Computed values

r²SCAN+rVV10 run on SiI4 adsorbed on Si(100)-(2×1), with one Cl on each dimer atom, coverage 0.85 per nm², intact finished: shortest nonbonded distance from I of the adsorbed species to Cl of the substrate surface = 3.79 Å, maximum adsorption-induced I–Si bond length change = 0.008 Å